Calculated properties

Q: What does r2SCAN+SOC give for a neutral palladium-site vacancy in rhombohedral Al1 Ba1 Pd1 Sr1 (space group R3m) (28-atom cell, from the pure elements) (remark: doubtful: it includes the strain energy of another functional's geometry)?
A: The formation energy is 2.20 eV.

Task: estimate the r2SCAN+D3(BJ) result for a neutral lithium-on-yttrium antisite defect in monoclinic Li2 Sc1 Se4 Y1 (space group P2/m) (32-atom cell, from the pure elements).
Answer: formation energy 5.26 eV

Task: estimate the GGA-PBEsol result for a neutral gallium-on-phosphorus antisite defect in tetragonal ordered GaP0.2Sb0.8 (space group I-4) (40-atom cell, from the pure elements) (remark: doubtful).
Answer: formation energy 1.41 eV

Task: estimate the HSE result for a neutral aluminum-on-yttrium antisite defect (next to 5 Ag, 3 Al and 6 Y) in trigonal Ag2 Al1 Y3 (space group P-3m1) (36-atom cell, from the pure elements) (remark: doubtful: it includes the strain energy of another functional's geometry).
Answer: formation energy 0.71 eV

Q: What does r2SCAN+D3(BJ)-ATM give for a neutral selenium-site vacancy (site 4 of 4) in triclinic Ga3 In5 S4 Se4 (space group P1) (32-atom cell, from the pure elements)?
A: The formation energy is 2.31 eV.

Task: estimate the SevenNet-0+D3(BJ) (machine-learned potential) result for a neutral silicon-on-germanium antisite defect in monoclinic ordered Ge0.5Si0.5O2 (space group Pc) (24-atom cell, from the pure elements).
Answer: formation energy -3.50 eV

Task: estimate the BEEF-vdW result for a neutral tungsten-site vacancy (next to 9 Nb and 5 W) in triclinic Nb4 W3 (space group P1) (35-atom cell, W-rich) (remark: doubtful: it includes the strain energy of another functional's geometry).
Answer: formation energy 3.39 eV

Q: What does GGA-PBEsol give for a neutral As vacancy in ScNi4As2 (space group P42/mnm) (28-atom cell, from the pure elements)?
A: The formation energy is 3.02 eV.

Q: What does r²SCAN give for a neutral In vacancy in InGaAl2P4 (space group P2221) (32-atom cell, from the pure elements)?
A: The formation energy is 4.56 eV.

Q: What does MS0 give for a neutral potassium-on-gold antisite defect in rhombohedral As2 Au3 K3 (space group R-3m) (32-atom cell, from the pure elements) (remark: doubtful: it includes the strain energy of another functional's geometry)?
A: The formation energy is 1.26 eV.

Q: What does MACE-MPA-0 (machine-learned potential) give for the neutral hydrogen interstitial in hexagonal N5 Nb4 V1 (space group P-6m2) (40-atom cell, from the pure elements)?
A: The formation energy is 0.40 eV.

Q: What does mBEEF give for a neutral aluminum-site vacancy (site 1 of 2) in tetragonal Al4 Co1 Ir1 Ni2 (space group I4mm) (32-atom cell, from the pure elements) (remark: doubtful: it includes the strain energy of another functional's geometry)?
A: The formation energy is 2.98 eV.

Task: estimate the SevenNet-0 (machine-learned potential) result for a neutral O vacancy (5-fold site) in LiBa4Ta3O12 (space group Im-3m) (40-atom cell, from the pure elements).
Answer: formation energy 4.76 eV

Q: What does HSE give for a neutral selenium-on-tin antisite defect (site 2 of 2) in monoclinic Pt1 Se8 Sn2 Ti1 (space group P2/m) (24-atom cell, from the pure elements) (remark: doubtful: it includes the strain energy of another functional's geometry)?
A: The formation energy is 1.70 eV.

Q: What does PET-OMat-S (machine-learned potential) give for a neutral lead-site vacancy in monoclinic Cd3 Pb1 S4 (space group Pm) (32-atom cell, from the pure elements)?
A: The formation energy is 1.74 eV.

Task: estimate the GGA-PBEsol result for a neutral titanium-on-lanthanum antisite defect in rhombohedral sodium lanthanum titanate (space group R3) (40-atom cell, from the pure elements) (remark: doubtful).
Answer: formation energy 3.20 eV

Q: What does MACE-MPA-0 (machine-learned potential) give for a neutral indium-on-gallium antisite defect in tetragonal Ga4 In1 Ir1 Y1 (space group P4/mmm) (28-atom cell, from the pure elements)?
A: The formation energy is 0.47 eV.

Q: What does GGA-PBEsol give for a neutral In-on-Y antisite in YSc2InN4 (space group P2/m) (32-atom cell, from the pure elements)?
A: The formation energy is 3.97 eV.

Q: What does HSE give for a neutral N vacancy (site 3 of 5) in Nb6WC2N5 (space group P1) (28-atom cell, from the pure elements) (remark: doubtful: it includes the strain energy of another functional's geometry)?
A: The formation energy is 3.86 eV.

Task: estimate the r²SCAN result for a neutral Ga vacancy (site 1 of 5) in InGa5AlP7 (space group Imm2) (28-atom cell, from the pure elements) (remark: doubtful: it includes the strain energy of another functional's geometry).
Answer: formation energy 4.92 eV

Q: What does r²SCAN give for a neutral arsenic-site vacancy (site 3 of 3) in triclinic As3 Ga7 P2 Sb2 (space group P1) (28-atom cell, from the pure elements)?
A: The formation energy is 3.36 eV.

Q: What does MACE-MPA-0 (machine-learned potential) give for a neutral molybdenum-site vacancy (site 4 of 4) in trigonal ordered MoS1.75Se0.25 (space group P3m1) (36-atom cell, from the pure elements) (remark: doubtful: it includes the strain energy of another functional's geometry)?
A: The formation energy is 5.45 eV.

Task: estimate the r²SCAN result for a neutral nitrogen-site vacancy (next to 1 Al and 3 In) in trigonal Al1 Ga1 In4 N6 (space group P3) (36-atom cell, from the pure elements).
Answer: formation energy 2.31 eV

Q: What does GGA-PBEsol give for a neutral Pt vacancy in RuPt4 (space group I4/m) (30-atom cell, Pt-rich)?
A: The formation energy is 1.26 eV.